formula  space group  case  method  remark  substitution energy [eV]
tetragonal MgNi2Sb2Ti  I-42d, no. 122  copper atom occupying a nickel lattice site, 1 of 8 replaced  DFT-HSE06  doubtful: it includes the strain energy of another functional's geometry  1.64
tetragonal AuCrPd2  P4/mmm, no. 123  tungsten atom occupying a chromium lattice site, 1 of 8 replaced  mBEEF  doubtful: it includes the strain energy of another functional's geometry  0.50
trigonal Ca3Ga3PtSn2  P31m, no. 157  indium atom occupying a tin lattice site, 1 of 6 replaced  DFT-PBEsol  -  0.60
orthorhombic Mo3Pd13  Amm2, no. 38  platinum atom occupying a palladium lattice site (site 1 of 7), 1 of 26 replaced  MACE-MPA-0 (machine-learned potential)  -  -0.22
CaCuO2  P4/mmm  Ga substituting for Cu, 1 in 8  BEEF-vdW  -  -1.79
hexagonal MoPt3Ru3Ta  P-6m2, no. 187  palladium atom occupying a platinum lattice site, 1 of 9 replaced  DFT-HSE06  -  0.59
hexagonal AgAuBa2Sb2  P-6m2, no. 187  tin atom occupying an antimony lattice site (next to 3 Ag), 1 of 8 replaced  optB88-vdW  -  1.01
Ti5Ge3  P-31m  Bi substituting for Ge, 1 in 18  DFT (LDA)  doubtful: it includes the strain energy of another functional's geometry  2.06
1T-S2Sn  -  manganese atom occupying a tin lattice site, 1 of 9 replaced  rVV10  -  -0.22
monoclinic PdSe6Ta2  C2/m, no. 12  hafnium atom occupying a tantalum lattice site, 1 of 6 replaced  rev-vdW-DF2  -  -0.97
tetragonal AgAl4  I4/mmm, no. 139  cadmium atom occupying a silver lattice site, 1 of 5 replaced  r²SCAN+rVV10  doubtful: it includes the strain energy of another functional's geometry  0.58
AlB2-type Si2Y  -  aluminum atom occupying a silicon lattice site, 1 of 24 replaced  rMS-RPBEl  doubtful: it includes the strain energy of another functional's geometry  -0.24